4H-silicon carbide, Cu substitutional on Si (CuSi), lowest-energy configuration for each charge state; HSE (remark: not checked against measurements); transition level above the valence band top at a hydrostatic volume change of -1.5% (0/-1): 1.256 eV; transition level above the valence band top at a hydrostatic volume change of +1.5% (0/-1): 1.240 eV; transition level above the valence band top at -2% biaxial strain in the (001) plane (0/-1): 1.047 eV; transition level above the valence band top at +2% biaxial strain in the (001) plane (0/-1): 1.263 eV; transition level above the valence band top at -1% strain under uniaxial stress along [100] in the most favourable orientation (0/-1): 1.156 eV; transition level above the valence band top at +1% strain under uniaxial stress along [100] in the most favourable orientation (0/-1): 1.233 eV